With r2SCAN, we obtain for Ni_{In} in a sheet of InGaTe₂ (site fraction 1/9) a unit-cell edge length a of 4.197 Å, a thickness excluding van der Waals radii of 5.351 Å, a ⟨d_NN⟩ (dopant site, 4-fold coordination) of 2.451 Å and a relative change in area per atom of -0.561 %. Calculations on ZrCuGa (P6̄m2, hexagonal) with r2SCAN yield a unit-cell edge length a of 4.164 Å and a unit cell dimension c of 6.596 Å.